Simulation summary

Compound	Symmetry	Method	Density of states within about 0.2 eV of the Fermi level [states/eV per atom]	Mean Fermi velocity [10⁵ m/s]	Spin polarisation near the Fermi level [%]	Shear modulus (Hill average) [GPa]	Young's modulus (Hill average) [GPa]	Elastic constant C11 [GPa]	experiment
Ni	Fm-3m	rev-vdW-DF2	1.684	2.798	-80.11	97.06	252.0	287.7	shear modulus 76 GPa (fcc), Young's modulus 207 GPa (bulk), C11 246.5 GPa (cubic, single crystal, 298 K)